crystal  method  remark  adsorption energy relative to the free atom (negative = bound) [eV]
single W adatom on Si-substituted Cu(100) (Si in 1/4 of the top layer)  PBEsol  the same calculation in r2SCAN+rVV10 missed its lab check on metal adatoms; the adatom is metastable, as it's lower once it enters or rearranges the surface; functionals disagree on its spin; the added element's arrangement is assumed  -4.527